Computed values

tetragonal FeRh4ZnIn2 intermetallic (#123), neutral missing rhodium atom, 32-atom cell, from the pure elements by DFT (PBEsol) → energy of formation 1.14 eV
hexagonal ScCu2Al3 intermetallic (#191) by revTPSS → electronic density of states near the Fermi level (within about 0.4 eV) 0.305 states/eV per atom
tetragonal Pt2NiZn intermetallic (#123), substitutional gold on the nickel site, 1 in 8 by TM → electronic density of states near the Fermi level (within about 0.4 eV) 0.760 states/eV per atom, DOS spin polarization near EF -22.48 %, total spin moment per cell 7.643 μB, highest spin magnetic moment among all atomic sites 0.765 μB
orthorhombic Rb2ZrBr3Cl3 (#42) by MS1 → volume per atom 34.0 Å³ per atom
monoclinic YSc5N6 (yttrium scandium nitride) (#10) by DFT (PBEsol) → average distance from Sc to its 6 nearest neighbors 2.260 Å
YRuGa (P-6m2), neutral Ga-on-Y antisite, 36-atom cell, from the pure elements by r2SCAN meta-GGA → energy of formation 1.94 eV
rhombohedral Cu2Cr3AsS8 (#166), neutral missing chromium atom, 28-atom cell, from the pure elements by SevenNet-l3i5 (machine-learned potential) → energy of formation 3.52 eV
tetragonal CuAsO4 (#82), substitutional gold on the copper site, 1 in 4 by HSE06 hybrid DFT → theoretical HOMO-LUMO gap 2.188 eV